Simulation summary

- silver tantalum niobium oxide (Ag2TaNbO6) (space group R-3), lattice parameters set to Na2TaNbO6 values: HSE06@PBE computed band gap 3.47 eV